DFT results

Calculations on an O atom (bonded to 3 Al at 1.78 to 1.95 Å and 1 Zn at 2.01 Å; 1.1 Å into the amorphous Al2O3 from the interface) in a stack of amorphous Al2O3 on amorphous InGa3Zn2O8 with hybrid DFT (HSE06) (remark: one small model of the interface) yield a ground-state intrinsic atomic orbital (IAO) charge on the oxygen atom of -0.97 e.

Calculations on an O atom (bonded to 1 C at 1.46 Å and 1 Si at 1.63 Å with an angle of 128°; 0.7 Å into the amorphous SiO2 from the interface at the C face (000-1) of 4H-SiC) in a stack of model 2 of SiO2 on polar 4H-SiC surfaces with hybrid DFT (HSE06) (remark: one small model of the interface) yield a ground-state intrinsic atomic orbital (IAO) charge on the oxygen atom of -0.67 e.

With hybrid DFT (HSE06), we obtain for an O atom (bonded to 2 Hf at 1.90 to 1.94 Å with an angle of 159°; 1.0 Å into the amorphous HfO2 from the SiO2/HfO2 interface nearest the channel's lower face) in a stack of HfO2/SiO2:N/Si(001) (remark: one small model of the interface) a ground-state intrinsic atomic orbital (IAO) charge on the oxygen atom of -0.69 e.

With hybrid DFT (HSE06), we obtain for an O atom (bonded to 2 Si at 1.60 to 1.61 Å with an angle of 149°; 5.5 Å into the amorphous SiO2 from the interface) in a stack of SiO2 on Si(111) (remark: one small model of the interface) a ground-state intrinsic atomic orbital (IAO) charge on the oxygen atom of -0.93 e.

With hybrid DFT (HSE06), we obtain for an O atom (bonded to 2 Hf at 1.93 to 1.94 Å with an angle of 144°; 2.6 Å into the amorphous HfO2 from the interface) in a stack of HfO2/GaAs(110) (remark: one small model of the interface) a ground-state intrinsic atomic orbital (IAO) charge on the oxygen atom of -0.73 e.

Calculations on an O atom (bonded to 1 Si at 1.65 Å and 2 Hf at 2.01 to 2.28 Å; 0.5 Å into the amorphous HfO2 from the interface) in a stack of model 2 of an amorphous HfO2 film on amorphous SiO2 with hybrid DFT (HSE06) (remark: one small model of the interface) yield a ground-state intrinsic atomic orbital (IAO) charge on the oxygen atom of -0.83 e.

With hybrid DFT (HSE06), we obtain for an O atom (bonded to 2 Al at 1.73 to 1.83 Å and 1 Hf at 2.15 Å; 0.6 Å into the amorphous Al2O3 from the interface) in a stack of HfO2 (orthorhombic, (100) orientation) on Al2O3 (amorphous) (remark: one small model of the interface) a ground-state intrinsic atomic orbital (IAO) charge on the oxygen atom of -0.87 e.

With hybrid DFT (HSE06), we obtain for an O atom (bonded to 1 Al at 1.82 Å, 1 Ga at 1.90 Å and 1 In at 2.27 Å; bonded to the added Al; 6.5 Å into the amorphous InGaZnO4 from the interface) at Al on Ga's site with added H (charge +1; 6.1 Å into the amorphous InGaZnO4 from the interface) in a stack of amorphous HfO2/amorphous InGaZnO4 heterostructure (remark: one small model of the interface) a ground-state intrinsic atomic orbital (IAO) charge on the oxygen atom of -0.84 e.

With hybrid DFT (HSE06), we obtain for an O atom (bonded to 3 Al at 1.75 to 1.85 Å; 7.1 Å into the amorphous Al2O3 from the interface) in a stack of Al2O3/Si(001) interface (remark: one small model of the interface) a ground-state intrinsic atomic orbital (IAO) charge on the oxygen atom of -0.91 e.

With hybrid DFT (HSE06), we obtain for an O atom (bonded to 2 Si at 1.59 to 1.60 Å with an angle of 148°; 5.6 Å into the amorphous SiO2 from the interface) in a stack of amorphous La2O3/amorphous SiO2 heterostructure (remark: one small model of the interface) a ground-state intrinsic atomic orbital (IAO) charge on the oxygen atom of -0.91 e.

With hybrid DFT (HSE06), we obtain for an O atom (bonded to 2 Hf at 1.95 to 2.05 Å with an angle of 103°; 1.8 Å into the amorphous HfO2 from the interface at the N face (000-1) of GaN) in a stack of HfO2/GaN(0001) (remark: one small model of the interface) a ground-state intrinsic atomic orbital (IAO) charge on the oxygen atom of -0.77 e.

Calculations on an O atom (bonded to 3 Al at 1.78 to 1.84 Å; 5.0 Å into the amorphous Al2O3 from the interface) in a stack of amorphous Al2O3 film on ZnO(11-20) with hybrid DFT (HSE06) (remark: one small model of the interface) yield a ground-state intrinsic atomic orbital (IAO) charge on the oxygen atom of -0.91 e.

With hybrid DFT (HSE06), we obtain for an O atom (bonded to 2 Si at 1.61 to 1.63 Å with an angle of 166°; 1.6 Å from the defect's centre; 0.4 Å into the amorphous SiO2 from the interface) at a Si dangling bond (backed by two Si and one O) (charge 0; spin moment 1 μB; 0.8 Å into the Si0.75Ge0.25 from the interface) in a stack of SiO2 on Si0.75Ge0.25(001) biaxially strained to the Si lattice constant (remark: one small model of the interface; the alloy is an ordered stand-in) a ground-state intrinsic atomic orbital (IAO) charge on the oxygen atom of -0.90 e.

Calculations on an O atom (bonded to 1 Al at 1.90 Å and 2 In at 2.00 to 2.10 Å; 2.8 Å from the defect's centre; 0.6 Å into the amorphous In3GaZn2O8 from the interface) at an O vacancy with added F (charge +1; 2.6 Å into the amorphous In3GaZn2O8 from the interface) in a stack of amorphous Al2O3 on amorphous In3GaZn2O8 with hybrid DFT (HSE06) (remark: one small model of the interface) yield a ground-state intrinsic atomic orbital (IAO) charge on the oxygen atom of -0.84 e.

With hybrid DFT (HSE06), we obtain for an O atom (bonded to 1 Si at 1.69 Å and 2 Sn at 2.05 to 2.08 Å; 0.7 Å into the rutile SnO2 from the interface) in a stack of amorphous SiO2 on rutile SnO2(101) (remark: one small model of the interface) a ground-state intrinsic atomic orbital (IAO) charge on the oxygen atom of -0.89 e.

Calculations on an O atom (bonded to 3 Al at 1.78 to 1.93 Å; 3.0 Å from the defect's centre; 5.3 Å into the amorphous Al2O3 from the interface at the Ga face (0001) of Al0.25Ga0.75N) at an O vacancy (charge +1; spin moment 1 μB; 4.8 Å into the amorphous Al2O3 from the interface at the Ga face (0001) of Al0.25Ga0.75N) in a stack of Al2O3/Al0.25Ga0.75N(0001) with hybrid DFT (HSE06) (remark: one small model of the interface; the glass has partly ordered; atoms move off their sites) yield a ground-state intrinsic atomic orbital (IAO) charge on the oxygen atom of -0.87 e.